An In atom (bonded to 5 O; 3.22 Å from the defect) at interstitial H (charge +1; as a hydroxyl; nearest metals Ga at 2.4 Å, In at 2.6 Å, Ga at 2.7 Å, In at 2.7 Å and Ga at 2.8 Å) in In-Ga-O in the amorphous phase (In:Ga at. ratio 2:1) was studied in HSE06 on r²SCAN geometries (remark: such values missed their lab check, which had only other elements; a learned potential made the glass), where its ¹¹⁵In quadrupolar coupling constant C_Q equals 358 MHz.